Computed values

Task: estimate the r2SCAN+SOC result for Al3 Ba1 Pt1 (space group I4mm).
Answer: electronic DOS in a window of about ±0.2 eV centered on the Fermi energy 0.482 states/eV per atom

Q: What does r²SCAN give for ordered ZnS0.5Se0.25Te0.25 (space group P-4m2)?
A: The a-axis lattice constant is 4.001 Å, the lattice parameter c is 11.22 Å, the mass per unit volume is 4.921 g cm⁻³ and the mean NN distance is 2.409 Å.